hydroxylated monoclinic HfO2(-111) with 2.3 terminal OH and 2.3 bridging OH per nm², after 3.1 exchanges per nm² of OH for Cl, one impact of a neutral 25 eV Ar atom, normal incidence, aimed 0.1 Å from the highest Hf atom, on a line passing 1.87 Å from O at the top and 0.10 Å from Hf 1.0 Å below the top, slab at 0 K, at the moment of greatest force on the projectile by RPBE on r2SCAN geometries (remark: not checked against measurements; one trajectory, not a mean) → potential energy U, with U = 0 for the slab at rest and the projectile infinitely far away 20.84 eV